Calculated properties

With SevenNet-0 (machine-learned potential), we obtain for the Li_Ag defect in AuAgIn4 (P4/mmm, no. 123) (sublattice concentration 1/4) a ΔE_sub of -0.18 eV.
Calculations on the Se_O defect (next to 2 Ba and 4 Sr) in BaSr4O5 (C2/m, no. 12) (6.67% Se doping) with HSE06 yield a lattice parameter a of 12.43 Å, a b lattice parameter of 3.756 Å, a c lattice constant of 9.263 Å, an average nearest-neighbor distance at the 6-coordinate dopant site of 2.909 Å and a volume change per atom of 5.106 %.
Calculations on ScAlGe (I4/mmm, no. 139) with GGA-PBEsol yield a heat of formation of -0.64 eV atom⁻¹.
With rev-vdW-DF2, we obtain for Sn2PtSe5S (Cm, no. 8) an excess enthalpy over a mechanical mixture of C2/m Sn2PtS6 and C2/m Sn2PtSe6 of 13.77 meV atom⁻¹.
With HSE06, we obtain for Ge substituting for Ga in Ga2SiS (I-42d) (1 in 20) (remark: doubtful: it includes the strain energy of another functional's geometry) a ΔE_sub of 1.53 eV.
Calculations on a neutral H interstitial in L12 CrPd3 (Pm-3m) (32-atom cell, Cr-rich) with r²SCAN yield a formation energy of 0.13 eV.
With AM05, we obtain for the (010) surface of Ca2PbSnO6 (P21/c) (11.6 Å film) (remark: doubtful: it includes the strain energy of another functional's geometry) a surface energy γ of 1.14 J m⁻².
Calculations on the Ga_Sn defect in CdSnPSb (I2_12_12_1, no. 24) (sublattice concentration 1/8) with GGA-PBEsol yield a calculated E_LUMO − E_HOMO of 0.000 eV.
Calculations on the (010) surface of CsBC2F8 (P21/m) (7.5 Å film) with AM05 yield an electron affinity χ of 0.60 eV.
With rVV10, we obtain for Nb2ReWSe8 (Cm, no. 8) (remark: doubtful: the average over energy may be far from the value at the Fermi level itself, and can even change the other way) a near-Fermi-level density of states (DOS, window half-width ≈ 0.4 eV) of 0.388 states/eV per atom.
With PET-MAD-S 1.6 (machine-learned potential), we obtain for Pb5HgTe6 (C2/m) (remark: without LO-TO splitting) a top zone-centre optical mode of 108 cm⁻¹.
With HSE06, we obtain for the (100) surface of GdCuGa3 (I4mm) (4.1 Å film) (remark: doubtful: it includes the strain energy of another functional's geometry) a surface energy γ of 1.13 J m⁻².